Computed values

Compound, Case, Functional, Remark, Infrared intensity per cell for polarization perpendicular to the surface [km/mol]
Si(110) slab with H atoms on the remaining surface sites, "band of the Si-H stretch of SiH bonded to Ge and two Si (one mode per cell) at the reacting site before the step SiH2Cl2(g) → SiHCl2* + H* (at two bonded surface atoms (bare Ge and bare Ge)), cell area 1.3 nm²", rev-vdW-DF2, not checked against measurements, 7.9
"amorphous SiO2 after drying (1.4 free OH/nm², with strained, exposed Si)", "band of the bend of OH bonded to Si (mixed with the Si-O stretch of OH bonded to Si; motion of the slab's own bonds; the higher in wavenumber of 2 such; one mode per cell), cell area 1.5 nm²", rev-vdW-DF2, "not checked against measurements; one small patch, and a learned potential made the glass", 97